Calculated properties

With DFT (PBEsol), we obtain for K2H4CoS2O10 (P-1) an enthalpy of formation of -1.49 eV atom⁻¹. With DFT (r2SCAN), we obtain for Mn2Rh3Ge (P-3m1) (at p = 3 GPa) a volume per atom of 13.6 Å³/atom. Calculations on ordered AlP0.6As0.4 (C2) with DFT (r2SCAN) yield an enthalpy of formation of -0.70 eV atom⁻¹. With r²SCAN-L, we obtain for HfMn2Al5 (I4/mmm) a density of states N(E) averaged over approximately EF ± 0.4 eV of 0.407 states/eV per atom and a maximum spin magnetic moment on a single atom of 2.518 Bohr magnetons. Calculations on TaSn2S2Se4 (C2/m) (+1.5% shear strain between [010] and [100]) with TASK yield a density of states N(E) averaged over approximately EF ± 0.2 eV of 0.161 states/eV per atom. Calculations on Nb2Mo2AgCu3 (P4mm) (-0.8% biaxial strain in the (001) plane) with DFT (r2SCAN) yield a density of states N(E) averaged over approximately EF ± 0.2 eV of 0.778 states/eV per atom, an energy difference ΔE with respect to the unstrained lattice of 2.190 meV per atom and an average in-plane stress (tensile positive) of -2.388 GPa. With DFT (r2SCAN), we obtain for InGa6P4Sb3 (Cm) (+1.5% uniaxial strain parallel to [010]) a volume per atom of 24.5 Å³/atom. With DFT (PBEsol), we obtain for sigma-Ta2Al (P42/mnm) (+1.2% biaxial strain in the (001) plane) a calculated band gap of 0.00 eV. In experiments on unstrained Ta2Al (P42/mnm), the band gap is 0 eV (metallic, no gap). With PBEsol+SOC, we obtain for Mn2Ir3Ge (P6_3/mmc) (remark: not the ground state) a net magnetic moment μ of 1.41 μB per atom. With DFT (PBEsol), we obtain for Sn6Pb5Si5 (P3m1) a density of states N(E) averaged over approximately EF ± 0.4 eV of 0.269 states/eV per atom. With DFT (r2SCAN), we obtain for IrCo3Ni2 (Amm2) a net magnetic moment μ of 1.28 μB per atom. With GAM, we obtain for CaFeOTe (Cmcm) a maximum spin magnetic moment on a single atom of 3.374 Bohr magnetons. Calculations on Sc3Ru4Sb (R-3m) with DFT (PBEsol) yield an enthalpy of formation of -0.54 eV atom⁻¹. Calculations on Cs2TeO4 (I4/mmm) with LMBJ yield a reciprocal of the direction-averaged inverse hole effective mass of 2.029 m_0. With rVV10, we obtain for C20H18F2N2O4 (P-1) (at 1 GPa) a volume per atom of 8.3 Å³/atom. With DFT (LDA), we obtain for Ti3Co2Cu (P4/mmm) ([001]–[100] shear strain: +0.75%) a calculated band gap of 0.00 eV.